Compound	Symmetry	System	Functional	Remark	Result
TiNbMnRu(110) slab	#99	19.3 Å thick film	MVS	-	DOS within ~0.2 eV of E_F 0.494 states/eV per atom
La4BiAsSe2	#10	neutral native bismuth interstitial, 32-atom cell, chemical potentials of the pure elements	OFR2	doubtful: it includes the strain energy of another functional's geometry	formation enthalpy 2.4 eV
Mn6N	#12	-	vdW-DF3-opt1	-	DOS within ~0.4 eV of E_F 1.161 states/eV per atom
YPt2Cu	#123	neutral interstitial hydrogen, 32-atom cell, chemical potentials of the pure elements	vdW-DF3-opt2	doubtful: it includes the strain energy of another functional's geometry	formation enthalpy 0.6 eV
BaCa4Se5	#12	-	PBEsol	-	cell volume per atom 27 Å3/atom
Ag2TeS	Cmc21	(110) surface, 12.2 Å film	PBEsol	-	E_vac − E_F 4.4 eV
Ni2Cu4Al9	P-3m1	neutral Ni interstitial, 45-atom cell, from the pure elements	LDA	doubtful: it includes the strain energy of another functional's geometry	formation enthalpy -1.1 eV
LaSbO4	C2/c	(001) surface, 6.1 Å film	r2SCAN	-	conduction band minimum below the vacuum level 3.2 eV
K2HgSeTe	P21/m	-	HISS+SOC	-	calculated electronic band gap 1.7 eV
Fr2TaOCl5(100) slab	#107	14.2 Å thick film	HSE06	-	mean nearest-neighbour distance 2.521 Å; geometric slab thickness excluding atomic radii 14.09 Å; shortest interatomic distance d_min 1.730 Å
Ti5FeN6	C2/m	-	PBEsol	not the ground state	softest optical mode frequency at q = 0 (negative if unstable) 77.15 cm⁻¹
alpha-quartz GeO2(10-11) slab	#152	3.4 Å thick film	AM05	-	conduction band minimum below the vacuum level 5.9 eV
CuAl5	#123	gallium-on-aluminum substitution (site 1 of 3), 1 out of 20	PBEsol	-	DOS within ~0.4 eV of E_F 0.344 states/eV per atom
Ti2InN	#166	aluminum-on-indium substitution, 1 out of 7	r²SCAN+SOC	-	DOS within ~0.4 eV of E_F 0.531 states/eV per atom
La2RhGa	P21/m	-	r2SCAN	-	length of lattice vector a 6.326 Å; lattice parameter b 3.981 Å; c 8.888 Å; theoretical density 7.146 g/cm3; mean nearest-neighbour distance 2.814 Å; β angle of the conventional unit cell 110.7 deg
Sr2Ca(110) slab	#139	8.7 Å thick film	AM05	-	DOS within ~0.2 eV of E_F 1.171 states/eV per atom
Cu4In	#15	magnesium-on-indium substitution, 1 out of 6	PBEsol	-	substitution energy E_sub -0.2 eV
TaNb5W4Mo2	#107	-	MACE-MPA-0 (machine-learned potential)	-	cell volume per atom 17 Å3/atom
Ba5Ta4O15	#164	-	r²SCAN+rVV10	-	ΔH_f -3.4 eV/atom
Ba3Pd2Ga2(100) slab	#71	10.9 Å thick film	WC	-	DOS within ~0.2 eV of E_F 0.672 states/eV per atom
Sr2MgAg(110) slab	#123	11.1 Å thick film	mBEEF	-	E_vac − E_F 2.6 eV
Cs2CaI2Cl2	#139	-	PET-MAD-S 1.6 (machine-learned potential)	-	incompressibility 13 GPa
VNbCSn	P-6m2	neutral Nb vacancy, 32-atom cell	TM	-	DOS within ~0.4 eV of E_F 0.667 states/eV per atom
CaGaBSnO6	#146	-	r2SCAN	doubtful: the cell and its end members may not have kept one structure	mixing enthalpy with respect to R-3 CaB2SnO6 and R-3 CaGa2SnO6 128.3 meV atom⁻¹